Simulation summary

Compound, Symmetry, System, Method, Remark, Result, measured
Sb2Se2Te, R3m, "Au substituting for Sb (next to 6 Se), 1 in 14", rVV10, -, substitution energy E_sub 1.47 eV, -
Mo6CoAg, Pm-3, "neutral cobalt antisite on the silver site (Co_{Ag}), 32-atom host supercell", HSE12s, doubtful, total spin magnetic moment of the cell 13.87 μ_B, -
barium sulfide, P6_3/mmc, -, LMBJ, -, calculated electronic band gap 3.19 eV, "BaS (phase not stated): band gap 3.81 eV (2 K, indirect, X-Γ)"
LaAu2GaSi (100) surface, P4/nmm, 4.3 Å thick, r2SCAN, -, surface energy γ 1.17 J/m^2, -